Relaxed structures from a DFT study of an adlayer of CO on Al/Ru-terminated RuAl(110)

They can include metastable forms and reference structures, such as a clean host or a free molecule. Learned potentials proposed many of the starting structures, and made any amorphous part.

A slab (Al32C8O8Ru32), relaxed in rev-vdW-DF2 with the first 32 atoms held:
80
Lattice="10.3674 0 0 -3.4558 9.7744 0 0 0 22.5" pbc="T T F"
Ru 0.864 1.222 6
Al 3.456 1.222 6
Ru 6.048 1.222 6
Al 8.639 1.222 6
Al 0 3.665 6
Ru 2.592 3.665 6
Al 5.184 3.665 6
Ru 7.776 3.665 6
Ru -0.864 6.109 6
Al 1.728 6.109 6
Ru 4.32 6.109 6
Al 6.912 6.109 6
Al -1.728 8.553 6
Ru 0.864 8.553 6
Al 3.456 8.553 6
Ru 6.048 8.553 6
Al 0 0 8.116
Ru 2.592 0 8.116
Al 5.184 0 8.116
Ru 7.776 0 8.116
Ru -0.864 2.444 8.116
Al 1.728 2.444 8.116
Ru 4.32 2.444 8.116
Al 6.912 2.444 8.116
Al -1.728 4.887 8.116
Ru 0.864 4.887 8.116
Al 3.456 4.887 8.116
Ru 6.048 4.887 8.116
Ru -2.592 7.331 8.116
Al 0 7.331 8.116
Ru 2.592 7.331 8.116
Al 5.184 7.331 8.116
Ru 0.864 1.222 10.234
Al 3.456 1.222 10.218
Ru 6.048 1.222 10.234
Al 8.64 1.222 10.218
Al 0 3.666 10.219
Ru 2.592 3.666 10.225
Al 5.184 3.665 10.218
Ru 7.776 3.666 10.225
Ru -0.864 6.109 10.233
Al 1.728 6.109 10.219
Ru 4.32 6.109 10.234
Al 6.912 6.109 10.219
Al -1.728 8.553 10.218
Ru 0.864 8.553 10.225
Al 3.456 8.553 10.219
Ru 6.048 8.553 10.225
Ru 2.586 0.004 12.393
Ru 7.77 0.004 12.394
Ru -0.859 2.44 12.394
Ru 4.325 2.44 12.394
Al 1.737 2.457 12.367
Al 6.921 2.457 12.367
Ru 0.859 4.891 12.394
Al 3.446 4.874 12.367
Ru 6.042 4.892 12.394
Al 8.63 4.875 12.367
Ru -2.586 7.327 12.393
Al 0.009 7.345 12.367
Ru 2.597 7.328 12.394
Al 5.193 7.345 12.367
Al 1.718 9.761 12.367
Al 6.902 9.761 12.367
C 4.1 2.602 14.259
C 9.279 2.604 14.258
C 1.091 4.73 14.258
C 6.275 4.728 14.258
C 2.363 7.495 14.257
C 7.557 7.487 14.259
C -0.643 9.62 14.258
C 4.547 9.615 14.258
O 3.971 2.694 15.405
O 9.147 2.698 15.404
O 1.224 4.637 15.404
O 6.408 4.634 15.403
O 2.228 7.592 15.403
O 7.429 7.577 15.406
O -0.514 9.53 15.405
O 4.681 9.521 15.404

A slab (Al32C8O8Ru32), relaxed in rev-vdW-DF2 with the first 32 atoms held:
80
Lattice="10.3674 0 0 -3.4558 9.7744 0 0 0 22.5" pbc="T T F"
Ru 0.864 1.222 6
Al 3.456 1.222 6
Ru 6.048 1.222 6
Al 8.639 1.222 6
Al 0 3.665 6
Ru 2.592 3.665 6
Al 5.184 3.665 6
Ru 7.776 3.665 6
Ru -0.864 6.109 6
Al 1.728 6.109 6
Ru 4.32 6.109 6
Al 6.912 6.109 6
Al -1.728 8.553 6
Ru 0.864 8.553 6
Al 3.456 8.553 6
Ru 6.048 8.553 6
Al 0 0 8.116
Ru 2.592 0 8.116
Al 5.184 0 8.116
Ru 7.776 0 8.116
Ru -0.864 2.444 8.116
Al 1.728 2.444 8.116
Ru 4.32 2.444 8.116
Al 6.912 2.444 8.116
Al -1.728 4.887 8.116
Ru 0.864 4.887 8.116
Al 3.456 4.887 8.116
Ru 6.048 4.887 8.116
Ru -2.592 7.331 8.116
Al 0 7.331 8.116
Ru 2.592 7.331 8.116
Al 5.184 7.331 8.116
Ru 0.865 1.221 10.225
Al 3.457 1.221 10.218
Ru 6.048 1.221 10.225
Al 8.64 1.221 10.218
Al 0.001 3.665 10.218
Ru 2.593 3.665 10.233
Al 5.185 3.665 10.218
Ru 7.777 3.664 10.233
Ru -0.863 6.108 10.225
Al 1.729 6.108 10.218
Ru 4.321 6.108 10.225
Al 6.913 6.108 10.218
Al -1.727 8.552 10.218
Ru 0.865 8.552 10.233
Al 3.457 8.552 10.218
Ru 6.049 8.552 10.233
Al 0.012 0.012 12.366
Al 5.195 0.012 12.367
Al 1.721 2.429 12.366
Ru 4.316 2.446 12.393
Al 6.904 2.429 12.367
Ru 9.5 2.446 12.394
Al -1.716 4.899 12.367
Ru 0.872 4.882 12.394
Al 3.467 4.899 12.366
Ru 6.056 4.881 12.394
Al -0.008 7.316 12.367
Ru 2.588 7.333 12.394
Al 5.176 7.316 12.367
Ru 7.771 7.334 12.394
Ru -0.856 9.769 12.394
Ru 4.327 9.769 12.394
C 2.377 0.151 14.259
C 7.549 0.16 14.257
C -0.627 2.273 14.255
C 4.544 2.285 14.258
C 0.651 5.038 14.26
C 5.834 5.039 14.259
C -2.359 7.166 14.257
C 2.832 7.164 14.256
O 2.251 0.24 15.406
O 7.416 0.254 15.403
O -0.488 2.173 15.4
O 4.674 2.193 15.404
O 0.525 5.126 15.407
O 5.708 5.129 15.406
O -2.223 7.07 15.402
O 2.972 7.066 15.4

A slab (Al32C9O9Ru32), relaxed in rev-vdW-DF2 with the first 32 atoms held:
82
Lattice="10.3674 0 0 -3.4558 9.7744 0 0 0 22.5" pbc="T T F"
Ru 0.864 1.222 6
Al 3.456 1.222 6
Ru 6.048 1.222 6
Al 8.639 1.222 6
Al 0 3.665 6
Ru 2.592 3.665 6
Al 5.184 3.665 6
Ru 7.776 3.665 6
Ru -0.864 6.109 6
Al 1.728 6.109 6
Ru 4.32 6.109 6
Al 6.912 6.109 6
Al -1.728 8.553 6
Ru 0.864 8.553 6
Al 3.456 8.553 6
Ru 6.048 8.553 6
Al 0 0 8.116
Ru 2.592 0 8.116
Al 5.184 0 8.116
Ru 7.776 0 8.116
Ru -0.864 2.444 8.116
Al 1.728 2.444 8.116
Ru 4.32 2.444 8.116
Al 6.912 2.444 8.116
Al -1.728 4.887 8.116
Ru 0.864 4.887 8.116
Al 3.456 4.887 8.116
Ru 6.048 4.887 8.116
Ru -2.592 7.331 8.116
Al 0 7.331 8.116
Ru 2.592 7.331 8.116
Al 5.184 7.331 8.116
Ru 0.858 1.233 10.204
Al 3.449 1.212 10.213
Al 8.626 1.203 10.246
Al 0.003 3.669 10.222
Ru 2.59 3.667 10.217
Al 5.191 3.675 10.213
Ru 7.79 3.665 10.201
Ru -0.861 6.107 10.216
Al 1.726 6.105 10.222
Ru 4.307 6.111 10.204
Al 6.904 6.101 10.214
Ru 0.868 8.54 10.201
Al -1.723 8.562 10.213
Al 3.469 8.572 10.246
Ru 6.05 1.22 10.29
Ru 6.042 8.556 10.291
Al 0.069 0.044 12.32
Al 6.935 2.528 12.312
Al 5.165 7.251 12.32
Al 1.656 9.724 12.312
Ru 2.592 0 12.406
Ru -0.862 2.445 12.407
Al 1.723 2.448 12.352
Ru 4.306 2.453 12.37
Al -1.722 4.884 12.351
Ru 0.864 4.887 12.388
Al 3.45 4.891 12.352
Ru 6.047 4.886 12.406
Ru -2.579 7.322 12.372
Al 0.005 7.327 12.35
Ru 2.591 7.328 12.407
Ru 7.771 0.003 12.704
C 6.779 0.707 14.166
C 3.93 2.719 14.196
C -2.231 7.075 14.207
C 5.295 9.083 14.177
C 9.462 2.438 14.293
C 6.081 4.85 14.292
C 0.877 4.878 14.273
C 2.576 7.377 14.293
C -0.819 9.756 14.292
O 6.375 0.994 15.216
O 5.695 8.799 15.228
O 3.729 2.861 15.329
O -2.044 6.943 15.343
O 9.408 2.394 15.448
O 6.1 4.825 15.448
O 0.884 4.873 15.43
O 2.596 7.445 15.448
O -0.789 9.746 15.448

A slab (Al32C9O9Ru32), relaxed in rev-vdW-DF2 with the first 32 atoms held:
82
Lattice="10.3674 0 0 -3.4558 9.7744 0 0 0 22.5" pbc="T T F"
Ru 0.864 1.222 6
Al 3.456 1.222 6
Ru 6.048 1.222 6
Al 8.639 1.222 6
Al 0 3.665 6
Ru 2.592 3.665 6
Al 5.184 3.665 6
Ru 7.776 3.665 6
Ru -0.864 6.109 6
Al 1.728 6.109 6
Ru 4.32 6.109 6
Al 6.912 6.109 6
Al -1.728 8.553 6
Ru 0.864 8.553 6
Al 3.456 8.553 6
Ru 6.048 8.553 6
Al 0 0 8.116
Ru 2.592 0 8.116
Al 5.184 0 8.116
Ru 7.776 0 8.116
Ru -0.864 2.444 8.116
Al 1.728 2.444 8.116
Ru 4.32 2.444 8.116
Al 6.912 2.444 8.116
Al -1.728 4.887 8.116
Ru 0.864 4.887 8.116
Al 3.456 4.887 8.116
Ru 6.048 4.887 8.116
Ru -2.592 7.331 8.116
Al 0 7.331 8.116
Ru 2.592 7.331 8.116
Al 5.184 7.331 8.116
Ru 0.867 1.22 10.216
Al 3.454 1.218 10.222
Ru 6.035 1.223 10.203
Al 8.633 1.214 10.213
Al 0.006 3.675 10.213
Ru 2.597 3.653 10.201
Al 5.197 3.684 10.246
Ru -0.869 6.12 10.203
Al 1.722 6.099 10.213
Al 6.899 6.09 10.246
Al -1.724 8.556 10.222
Ru 0.862 8.554 10.217
Al 3.463 8.562 10.213
Ru 6.062 8.552 10.201
Ru 7.771 3.669 10.291
Ru 4.324 6.106 10.29
Al 6.892 2.362 12.318
Al 3.385 4.838 12.313
Al -1.658 4.933 12.318
Al 5.207 7.414 12.313
Ru 2.593 -0.001 12.388
Al 5.179 0.003 12.352
Ru 7.776 -0.001 12.405
Ru -0.85 2.434 12.372
Al 1.734 2.439 12.35
Ru 4.319 2.441 12.407
Ru 0.865 4.887 12.405
Ru -2.589 7.332 12.407
Al -0.005 7.335 12.352
Ru 2.579 7.34 12.371
Al -3.449 9.771 12.35
Ru 6.046 4.889 12.703
C -0.493 2.182 14.204
C 7.028 4.194 14.175
C 5.055 5.59 14.168
C 2.213 7.599 14.2
C 2.594 -0.001 14.273
C 4.318 2.481 14.293
C 0.892 4.875 14.292
C 7.742 7.32 14.293
C 4.338 9.755 14.292
O 7.43 3.909 15.225
O 4.652 5.875 15.218
O -0.302 2.047 15.339
O 2.018 7.737 15.334
O 2.594 -0.001 15.43
O 4.346 2.544 15.448
O 0.91 4.869 15.448
O 7.691 7.273 15.448
O 4.348 9.743 15.448

A slab (Al32C9O9Ru32), relaxed in rev-vdW-DF2 with the first 32 atoms held:
82
Lattice="10.3674 0 0 -3.4558 9.7744 0 0 0 22.5" pbc="T T F"
Ru 0.864 1.222 6
Al 3.456 1.222 6
Ru 6.048 1.222 6
Al 8.639 1.222 6
Al 0 3.665 6
Ru 2.592 3.665 6
Al 5.184 3.665 6
Ru 7.776 3.665 6
Ru -0.864 6.109 6
Al 1.728 6.109 6
Ru 4.32 6.109 6
Al 6.912 6.109 6
Al -1.728 8.553 6
Ru 0.864 8.553 6
Al 3.456 8.553 6
Ru 6.048 8.553 6
Al 0 0 8.116
Ru 2.592 0 8.116
Al 5.184 0 8.116
Ru 7.776 0 8.116
Ru -0.864 2.444 8.116
Al 1.728 2.444 8.116
Ru 4.32 2.444 8.116
Al 6.912 2.444 8.116
Al -1.728 4.887 8.116
Ru 0.864 4.887 8.116
Al 3.456 4.887 8.116
Ru 6.048 4.887 8.116
Ru -2.592 7.331 8.116
Al 0 7.331 8.116
Ru 2.592 7.331 8.116
Al 5.184 7.331 8.116
Ru 0.859 1.234 10.202
Al 3.45 1.212 10.213
Al 8.627 1.203 10.246
Al 0.003 3.669 10.222
Ru 2.59 3.667 10.217
Al 5.191 3.674 10.213
Ru 7.789 3.664 10.202
Ru -0.861 6.107 10.217
Al 1.725 6.105 10.222
Ru 4.307 6.11 10.202
Al 6.905 6.1 10.213
Ru 0.87 8.54 10.202
Al -1.722 8.562 10.213
Al 3.47 8.571 10.246
Ru 6.052 1.219 10.291
Ru 6.044 8.555 10.291
Al 0.071 0.047 12.316
Al 6.933 2.525 12.316
Al 5.163 7.248 12.316
Al 1.659 9.727 12.316
Ru 2.593 -0.001 12.406
Ru -0.862 2.445 12.407
Al 1.723 2.447 12.351
Ru 4.307 2.452 12.371
Al -1.721 4.883 12.351
Ru 0.865 4.886 12.388
Al 3.451 4.89 12.351
Ru 6.048 4.887 12.406
Ru -2.578 7.321 12.371
Al 0.006 7.326 12.351
Ru 2.591 7.329 12.407
Ru 7.777 -0.001 12.703
C 6.792 0.699 14.171
C 3.944 2.708 14.202
C -2.214 7.063 14.201
C 5.306 9.073 14.171
C 9.492 2.416 14.293
C 0.863 4.888 14.273
C 6.047 4.887 14.293
C 2.607 7.355 14.293
C -0.864 9.773 14.292
O 6.39 0.985 15.222
O 5.708 8.787 15.221
O 3.75 2.845 15.336
O -2.021 6.926 15.335
O 9.456 2.358 15.448
O 0.862 4.888 15.43
O 6.046 4.887 15.449
O 2.645 7.412 15.448
O -0.864 9.773 15.448

A slab (Al32C9O9Ru32), relaxed in rev-vdW-DF2 with the first 32 atoms held:
82
Lattice="10.3674 0 0 -3.4558 9.7744 0 0 0 22.5" pbc="T T F"
Ru 0.864 1.222 6
Al 3.456 1.222 6
Ru 6.048 1.222 6
Al 8.639 1.222 6
Al 0 3.665 6
Ru 2.592 3.665 6
Al 5.184 3.665 6
Ru 7.776 3.665 6
Ru -0.864 6.109 6
Al 1.728 6.109 6
Ru 4.32 6.109 6
Al 6.912 6.109 6
Al -1.728 8.553 6
Ru 0.864 8.553 6
Al 3.456 8.553 6
Ru 6.048 8.553 6
Al 0 0 8.116
Ru 2.592 0 8.116
Al 5.184 0 8.116
Ru 7.776 0 8.116
Ru -0.864 2.444 8.116
Al 1.728 2.444 8.116
Ru 4.32 2.444 8.116
Al 6.912 2.444 8.116
Al -1.728 4.887 8.116
Ru 0.864 4.887 8.116
Al 3.456 4.887 8.116
Ru 6.048 4.887 8.116
Ru -2.592 7.331 8.116
Al 0 7.331 8.116
Ru 2.592 7.331 8.116
Al 5.184 7.331 8.116
Ru 0.867 1.219 10.216
Al 3.454 1.218 10.222
Ru 6.035 1.222 10.202
Al 8.633 1.212 10.213
Al 0.007 3.674 10.213
Ru 2.598 3.653 10.202
Al 5.198 3.684 10.246
Ru -0.868 6.12 10.202
Al 1.723 6.099 10.213
Al 6.899 6.09 10.246
Al -1.724 8.556 10.222
Ru 0.862 8.554 10.217
Al 3.464 8.561 10.213
Ru 6.062 8.551 10.202
Ru 7.772 3.668 10.29
Ru 4.325 6.106 10.291
Al 6.892 2.36 12.316
Al 3.387 4.839 12.316
Al -1.656 4.933 12.316
Al 5.207 7.412 12.316
Al 5.18 0.003 12.351
Ru 7.777 -0.001 12.406
Ru -0.849 2.433 12.371
Al 1.735 2.438 12.351
Ru 4.32 2.441 12.407
Ru 0.865 4.886 12.405
Ru -2.588 7.331 12.407
Al -0.003 7.334 12.351
Ru 2.58 7.339 12.371
Al -3.448 9.77 12.351
Ru -0.862 9.773 12.388
Ru 6.05 4.886 12.703
C -0.484 2.175 14.201
C 7.034 4.184 14.171
C 5.067 5.587 14.172
C 2.218 7.595 14.202
C 2.591 0.001 14.273
C 4.332 2.471 14.293
C 0.87 4.884 14.292
C 7.772 7.298 14.293
C 4.323 9.772 14.293
O 7.436 3.896 15.221
O 4.666 5.874 15.222
O -0.29 2.038 15.335
O 2.025 7.732 15.336
O 2.589 0.003 15.43
O 4.368 2.529 15.448
O 0.873 4.883 15.448
O 7.739 7.238 15.448
O 4.324 9.771 15.449

A slab (Al32C10O10Ru32), relaxed in rev-vdW-DF2 with the first 32 atoms held:
84
Lattice="10.3674 0 0 -3.4558 9.7744 0 0 0 22.5" pbc="T T F"
Ru 0.864 1.222 6
Al 3.456 1.222 6
Ru 6.048 1.222 6
Al 8.639 1.222 6
Al 0 3.665 6
Ru 2.592 3.665 6
Al 5.184 3.665 6
Ru 7.776 3.665 6
Ru -0.864 6.109 6
Al 1.728 6.109 6
Ru 4.32 6.109 6
Al 6.912 6.109 6
Al -1.728 8.553 6
Ru 0.864 8.553 6
Al 3.456 8.553 6
Ru 6.048 8.553 6
Al 0 0 8.116
Ru 2.592 0 8.116
Al 5.184 0 8.116
Ru 7.776 0 8.116
Ru -0.864 2.444 8.116
Al 1.728 2.444 8.116
Ru 4.32 2.444 8.116
Al 6.912 2.444 8.116
Al -1.728 4.887 8.116
Ru 0.864 4.887 8.116
Al 3.456 4.887 8.116
Ru 6.048 4.887 8.116
Ru -2.592 7.331 8.116
Al 0 7.331 8.116
Ru 2.592 7.331 8.116
Al 5.184 7.331 8.116
Ru 0.867 1.228 10.195
Al 3.454 1.217 10.218
Al 8.627 1.209 10.235
Al 0.002 3.67 10.218
Ru 2.588 3.659 10.194
Al 5.196 3.679 10.235
Ru -0.861 6.115 10.194
Al 1.726 6.104 10.218
Al 6.899 6.096 10.235
Ru 0.861 8.546 10.194
Al -1.726 8.557 10.218
Al 3.468 8.566 10.235
Ru 6.048 1.21 10.261
Ru 7.775 3.678 10.26
Ru 4.32 6.097 10.26
Ru 6.047 8.565 10.26
Al 0.071 0.031 12.297
Al 1.728 2.443 12.334
Al 6.912 2.445 12.261
Al -1.657 4.919 12.297
Al 3.384 4.855 12.295
Al 0 7.331 12.334
Al 5.184 7.332 12.261
Al 1.656 9.742 12.295
Ru 2.592 0 12.398
Ru -0.849 2.434 12.396
Ru 4.305 2.453 12.396
Ru 0.864 4.887 12.398
Ru -2.577 7.321 12.396
Ru 2.577 7.34 12.395
Ru 7.774 0.001 12.702
Ru 6.046 4.888 12.702
C 6.805 0.708 14.179
C 4.025 2.659 14.248
C 7.012 4.183 14.182
C 5.077 5.595 14.179
C 2.298 7.545 14.248
C 5.284 9.07 14.182
C -0.58 2.233 14.25
C 0.87 4.884 14.284
C -2.309 7.122 14.251
C -0.853 9.768 14.284
O 6.423 0.982 15.239
O 7.392 3.909 15.242
O 4.695 5.869 15.239
O 5.664 8.796 15.242
O -0.457 2.096 15.394
O 3.897 2.798 15.39
O 0.874 4.883 15.441
O -2.188 6.985 15.394
O 2.17 7.684 15.39
O -0.846 9.765 15.441

A slab (Al32C10O10Ru32), relaxed in rev-vdW-DF2 with the first 32 atoms held:
84
Lattice="10.3674 0 0 -3.4558 9.7744 0 0 0 22.5" pbc="T T F"
Ru 0.864 1.222 6
Al 3.456 1.222 6
Ru 6.048 1.222 6
Al 8.639 1.222 6
Al 0 3.665 6
Ru 2.592 3.665 6
Al 5.184 3.665 6
Ru 7.776 3.665 6
Ru -0.864 6.109 6
Al 1.728 6.109 6
Ru 4.32 6.109 6
Al 6.912 6.109 6
Al -1.728 8.553 6
Ru 0.864 8.553 6
Al 3.456 8.553 6
Ru 6.048 8.553 6
Al 0 0 8.116
Ru 2.592 0 8.116
Al 5.184 0 8.116
Ru 7.776 0 8.116
Ru -0.864 2.444 8.116
Al 1.728 2.444 8.116
Ru 4.32 2.444 8.116
Al 6.912 2.444 8.116
Al -1.728 4.887 8.116
Ru 0.864 4.887 8.116
Al 3.456 4.887 8.116
Ru 6.048 4.887 8.116
Ru -2.592 7.331 8.116
Al 0 7.331 8.116
Ru 2.592 7.331 8.116
Al 5.184 7.331 8.116
Al 3.456 1.222 10.21
Ru 6.057 1.208 10.194
Al 8.648 1.233 10.242
Al 5.184 3.665 10.207
Al 1.72 6.098 10.242
Ru 4.31 6.123 10.194
Al 6.911 6.109 10.21
Ru 0.879 8.55 10.194
Al -1.728 8.553 10.207
Al 3.456 8.553 10.223
Ru 6.032 8.556 10.194
Ru 0.843 1.229 10.264
Ru 7.79 3.648 10.263
Al 0 3.666 10.258
Ru 2.577 3.683 10.263
Ru -0.843 6.102 10.264
Al 1.803 2.392 12.274
Al 6.854 2.405 12.287
Al 3.513 4.926 12.287
Al 8.564 4.939 12.273
Al 5.181 7.333 12.332
Al 0.017 7.398 12.287
Al 6.894 9.708 12.287
Al 1.731 9.773 12.333
Ru 4.343 2.435 12.389
Ru 6.024 4.896 12.389
Ru 2.595 7.338 12.406
Ru 7.76 7.35 12.388
Ru -0.848 9.756 12.388
Ru 4.316 9.767 12.406
Ru 9.501 2.44 12.7
Ru 0.866 4.891 12.7
C 0.086 1.702 14.174
C 4.635 2.251 14.241
C 8.477 3.074 14.174
C 1.89 4.256 14.175
C 5.732 5.082 14.241
C -0.087 5.629 14.174
C 7.487 7.565 14.24
C -0.576 9.541 14.24
C 2.574 7.348 14.291
C 4.337 9.757 14.291
O 0.453 1.405 15.234
O 8.068 3.311 15.233
O 2.299 4.019 15.234
O -0.455 5.925 15.233
O 7.835 0.016 15.447
O 4.806 2.151 15.382
O 5.561 5.181 15.381
O 2.532 7.315 15.447
O 7.336 7.694 15.38
O -0.426 9.413 15.381

A slab (Al32C10O10Ru32), relaxed in rev-vdW-DF2 with the first 32 atoms held:
84
Lattice="10.3674 0 0 -3.4558 9.7744 0 0 0 22.5" pbc="T T F"
Ru 0.864 1.222 6
Al 3.456 1.222 6
Ru 6.048 1.222 6
Al 8.639 1.222 6
Al 0 3.665 6
Ru 2.592 3.665 6
Al 5.184 3.665 6
Ru 7.776 3.665 6
Ru -0.864 6.109 6
Al 1.728 6.109 6
Ru 4.32 6.109 6
Al 6.912 6.109 6
Al -1.728 8.553 6
Ru 0.864 8.553 6
Al 3.456 8.553 6
Ru 6.048 8.553 6
Al 0 0 8.116
Ru 2.592 0 8.116
Al 5.184 0 8.116
Ru 7.776 0 8.116
Ru -0.864 2.444 8.116
Al 1.728 2.444 8.116
Ru 4.32 2.444 8.116
Al 6.912 2.444 8.116
Al -1.728 4.887 8.116
Ru 0.864 4.887 8.116
Al 3.456 4.887 8.116
Ru 6.048 4.887 8.116
Ru -2.592 7.331 8.116
Al 0 7.331 8.116
Ru 2.592 7.331 8.116
Al 5.184 7.331 8.116
Ru 0.877 1.22 10.225
Al 3.449 1.222 10.227
Ru 6.012 1.241 10.222
Al 8.632 1.212 10.204
Al -0.011 3.675 10.208
Ru 2.59 3.651 10.221
Ru -0.864 6.123 10.199
Al 1.73 6.109 10.204
Al 6.913 6.096 10.25
Ru 6.08 8.54 10.204
Al -1.717 8.566 10.236
Ru 0.836 8.565 10.227
Al 3.472 8.551 10.204
Al 5.176 3.665 10.252
Ru 7.752 3.672 10.271
Ru 4.345 6.092 10.263
Al 1.85 9.691 12.23
Al 10.334 0.02 12.306
Al 6.913 2.35 12.287
Al 1.664 2.476 12.303
Al -1.678 4.915 12.292
Al 3.38 4.899 12.279
Al 0.014 7.327 12.331
Al 5.184 7.404 12.284
Ru 9.495 2.45 12.373
Ru 0.846 4.902 12.385
Ru -2.567 7.328 12.438
Ru 2.594 7.312 12.377
Ru 4.353 9.768 12.406
Ru 2.594 0.031 12.586
Ru 4.247 2.429 12.598
Ru 6.049 4.867 12.701
C 4.072 0.746 13.851
C -0.647 2.327 14.237
C 6.844 3.983 14.19
C 5.296 5.829 14.169
C 2.363 7.473 14.241
C 7.718 0.063 14.292
C 3.824 3.184 14.273
C 0.747 4.961 14.266
C -2.256 6.97 14.264
C -1.728 9.763 14.265
O 4.412 0.535 14.973
O 5.033 6.238 15.221
O 1.322 0.003 15.348
O 3.589 3.547 15.348
O 7.13 3.614 15.251
O 7.672 0.103 15.445
O -0.54 2.275 15.387
O 0.683 4.997 15.42
O -2.101 6.729 15.386
O 2.247 7.555 15.387

A slab (Al32C10O10Ru32), relaxed in rev-vdW-DF2 with the first 32 atoms held:
84
Lattice="10.3674 0 0 -3.4558 9.7744 0 0 0 22.5" pbc="T T F"
Ru 0.864 1.222 6
Al 3.456 1.222 6
Ru 6.048 1.222 6
Al 8.639 1.222 6
Al 0 3.665 6
Ru 2.592 3.665 6
Al 5.184 3.665 6
Ru 7.776 3.665 6
Ru -0.864 6.109 6
Al 1.728 6.109 6
Ru 4.32 6.109 6
Al 6.912 6.109 6
Al -1.728 8.553 6
Ru 0.864 8.553 6
Al 3.456 8.553 6
Ru 6.048 8.553 6
Al 0 0 8.116
Ru 2.592 0 8.116
Al 5.184 0 8.116
Ru 7.776 0 8.116
Ru -0.864 2.444 8.116
Al 1.728 2.444 8.116
Ru 4.32 2.444 8.116
Al 6.912 2.444 8.116
Al -1.728 4.887 8.116
Ru 0.864 4.887 8.116
Al 3.456 4.887 8.116
Ru 6.048 4.887 8.116
Ru -2.592 7.331 8.116
Al 0 7.331 8.116
Ru 2.592 7.331 8.116
Al 5.184 7.331 8.116
Al 3.451 1.209 10.243
Ru 6.044 1.225 10.194
Al 8.638 1.22 10.206
Ru 2.614 3.65 10.198
Al 0.007 3.675 10.205
Al 5.195 3.674 10.243
Ru -0.888 6.126 10.196
Al 1.721 6.099 10.205
Al 6.9 6.102 10.243
Al -1.726 8.566 10.243
Al 3.457 8.555 10.206
Ru 6.048 8.553 10.197
Ru 0.882 1.207 10.264
Ru 7.757 3.678 10.263
Ru 4.34 6.097 10.264
Ru 0.846 8.566 10.263
Al 5.234 0.018 12.307
Al 6.911 2.39 12.307
Al 1.714 2.519 12.289
Al -1.652 4.904 12.286
Al 3.38 4.875 12.29
Al 0.009 7.254 12.286
Al 5.181 7.384 12.314
Al 6.861 9.759 12.314
Ru 7.773 0.002 12.393
Ru 4.332 2.435 12.425
Ru 9.498 2.438 12.367
Ru 0.863 4.888 12.414
Ru 2.595 7.338 12.367
Ru 7.76 7.342 12.426
Ru 6.049 4.885 12.669
Ru -0.861 9.773 12.669
C 1.871 0.913 14.173
C 9.494 2.403 14.245
C 7.16 4.495 14.166
C 4.947 5.262 14.173
C 2.626 7.352 14.245
C -0.123 8.857 14.166
C 7.715 0.042 14.276
C 4.63 2.224 14.274
C 0.819 4.918 14.302
C 7.478 7.542 14.279
O 7.577 4.402 15.243
O 0.104 8.494 15.243
O 1.654 1.278 15.251
O 4.53 5.346 15.251
O 7.676 0.069 15.431
O 4.803 2.102 15.413
O 9.487 2.383 15.4
O 2.642 7.365 15.4
O 7.313 7.658 15.42
O 0.791 4.937 15.456

A slab (Al32C12O12Ru32), relaxed in rev-vdW-DF2 with the first 32 atoms held:
88
Lattice="10.3674 0 0 -3.4558 9.7744 0 0 0 22.5" pbc="T T F"
Ru 0.864 1.222 6
Al 3.456 1.222 6
Ru 6.048 1.222 6
Al 8.639 1.222 6
Al 0 3.665 6
Ru 2.592 3.665 6
Al 5.184 3.665 6
Ru 7.776 3.665 6
Ru -0.864 6.109 6
Al 1.728 6.109 6
Ru 4.32 6.109 6
Al 6.912 6.109 6
Al -1.728 8.553 6
Ru 0.864 8.553 6
Al 3.456 8.553 6
Ru 6.048 8.553 6
Al 0 0 8.116
Ru 2.592 0 8.116
Al 5.184 0 8.116
Ru 7.776 0 8.116
Ru -0.864 2.444 8.116
Al 1.728 2.444 8.116
Ru 4.32 2.444 8.116
Al 6.912 2.444 8.116
Al -1.728 4.887 8.116
Ru 0.864 4.887 8.116
Al 3.456 4.887 8.116
Ru 6.048 4.887 8.116
Ru -2.592 7.331 8.116
Al 0 7.331 8.116
Ru 2.592 7.331 8.116
Al 5.184 7.331 8.116
Ru 0.881 1.212 10.235
Al 3.454 1.22 10.226
Ru 6.063 1.21 10.235
Al 8.639 1.22 10.226
Al 0.001 3.667 10.226
Ru 2.577 3.678 10.235
Al 5.185 3.667 10.226
Ru 7.759 3.676 10.235
Ru -0.849 6.097 10.235
Al 1.727 6.107 10.226
Ru 4.336 6.099 10.235
Al 6.91 6.107 10.226
Al -1.726 8.554 10.226
Ru 0.848 8.563 10.235
Al 3.457 8.555 10.226
Ru 6.032 8.565 10.235
Al 0.004 0 12.245
Al 5.18 0 12.245
Al 1.727 2.448 12.245
Al 6.913 2.44 12.245
Al 3.46 4.887 12.245
Al 8.635 4.887 12.245
Al 0.002 7.327 12.245
Al 5.183 7.335 12.245
Ru -0.864 2.444 12.412
Ru 4.32 2.444 12.412
Ru -2.592 7.331 12.412
Ru 2.592 7.331 12.412
Ru 2.592 0 12.663
Ru 7.776 0 12.663
Ru 0.864 4.887 12.663
Ru 6.048 4.887 12.663
C 6.803 0.633 14.175
C 1.672 0.706 14.175
C 6.968 4.181 14.175
C 1.836 4.255 14.175
C -0.108 5.52 14.175
C 5.128 5.594 14.175
C 0.056 9.069 14.176
C 5.292 9.143 14.176
C -0.863 2.445 14.29
C 4.32 2.444 14.29
C -2.592 7.331 14.29
C 2.592 7.331 14.29
O 6.484 0.829 15.271
O 1.381 0.942 15.271
O 7.259 3.946 15.271
O 2.156 4.06 15.271
O -0.427 5.716 15.271
O 4.837 5.83 15.271
O 0.347 8.834 15.271
O 5.612 8.948 15.271
O -0.863 2.446 15.447
O 4.32 2.445 15.447
O -2.592 7.331 15.447
O 2.592 7.331 15.447
